When a Ga atom (bonded to 6 O at 1.91 to 2.19 Å) in amorphous phase of InGaZnO$_{4}$ (270 K/ps quench) (quenched, defect-free, sample ID 6) is calculated with r²SCAN with semicore states (remark: such values missed their lab check; a learned potential made the glass), the ⁷¹Ga quadrupolar coupling constant C_Q is -6.0 MHz. When a Ga atom (bonded to 4 O; to 5 O without the defect; 2.36 Å from the defect) at an O vacancy (charge +2; the missing O was bonded to 2 In, 1 Ga and 1 Zn; nearest metals Zn at 2.0 Å, Ga at 2.4 Å, In at 2.4 Å, In at 2.4 Å and Zn at 3.2 Å) in a-In–Ga–Zn–O with cation ratio In:Ga:Zn = 2:1:2 is calculated with DFT-r2SCAN (remark: such values missed their lab check; a learned potential made the glass; includes a lasting rearrangement of the glass), the ⁷¹Ga quadrupolar coupling constant C_Q is 22.3 MHz and the quadrupole asymmetry parameter η is 0.71. We ran HSE06 on r²SCAN geometries on a Ga atom (with a share of the trapped electrons; neighbours O at 1.87, 1.87 and 1.88 Å; nearest metal Ga at 2.38 Å; 4.71 Å from the defect) at interstitial H (charge -1; as a hydroxyl; nearest metals Ga at 2.4 Å, Ga at 2.4 Å, Ga at 2.8 Å, Ga at 3.0 Å and Ga at 3.3 Å) in amorphous Ga$_{2}$O$_{3}$ (a-Ga$_{2}$O$_{3}$) (remark: such values missed their lab check; a learned potential made the glass; metals trap two of the electrons, and in HSE06 such forms are almost never as stable as charge +1; includes a lasting rearrangement of the glass) and found that its ⁷¹Ga quadrupolar coupling constant C_Q is -24.2 MHz and its quadrupole asymmetry parameter η is 0.45. We ran HSE06 on r²SCAN geometries on a Ga atom (bonded to 5 O; 3.94 Å from the defect) at an O vacancy holding one H (charge -1; as H on metal; the missing O was bonded to 1 In and 3 Ga; nearest metals In at 2.0 Å, Ga at 2.1 Å, Ga at 2.2 Å, Ga at 2.4 Å and Ga at 3.2 Å) in In-Ga-O in the amorphous phase (In:Ga at. ratio 1:2) (remark: such values missed their lab check; a learned potential made the glass; metals trap two of the electrons, and in HSE06 such forms are almost never as stable as charge +1) and found that its ⁷¹Ga quadrupolar coupling constant C_Q is 19.4 MHz. We ran DFT-r2SCAN on a Ga atom (bonded to 4 O; 3.59 Å from the defect) at interstitial H (charge -1; as H on metal; nearest metals Ga at 1.6 Å, Zn at 1.8 Å, Ga at 2.9 Å, Ga at 3.2 Å and Zn at 3.2 Å) in Ga-Zn-O in the amorphous phase (Ga:Zn at. ratio 2:1) (remark: such values missed their lab check; a learned potential made the glass; usually not the lowest form at this charge; includes a lasting rearrangement of the glass) and found that its ⁷¹Ga quadrupolar coupling constant C_Q is -12.9 MHz and its quadrupole asymmetry parameter η is 0.78. We ran LAK on r²SCAN geometries on a Ga atom (bonded to 4 O; 3.03 Å from the defect) at interstitial H (charge +1; as a hydroxyl; nearest metals In at 2.6 Å, Ga at 2.6 Å, In at 2.7 Å, Ga at 2.7 Å and Ga at 3.0 Å) in a-In–Ga–Zn–O with cation ratio In:Ga:Zn = 2:2:1 (remark: such values missed their lab check; a learned potential made the glass) and found that its ⁷¹Ga quadrupolar coupling constant C_Q is -9.5 MHz. When a Ga atom (neighbours O at 1.87, 1.92, 1.98 and 2.00 Å; H at 1.68 Å; nearest metal Ga at 2.95 Å; 1.68 Å from the defect) at an O vacancy holding two H (charge 0; as two H on metals; the missing O was bonded to 1 In and 3 Ga; nearest metals Ga at 2.1 Å, Ga at 2.1 Å, In at 2.3 Å, Ga at 2.8 Å and In at 3.5 Å) in In-Ga-O in the amorphous phase (In:Ga at. ratio 1:5) is calculated with DFT-r2SCAN (remark: such values missed their lab check; a learned potential made the glass), the ⁷¹Ga quadrupolar coupling constant C_Q is 13.6 MHz and the quadrupole asymmetry parameter η is 0.45. When a Ga atom (bonded to 5 O at 1.89 to 2.16 Å) in Ga-Zn-O in the amorphous phase (Ga:Zn at. ratio 5:1) (quenched, defect-free, sample ID 2) is calculated with HSE06 on r²SCAN geometries (remark: such values missed their lab check; a learned potential made the glass), the ⁷¹Ga quadrupolar coupling constant C_Q is -12.2 MHz.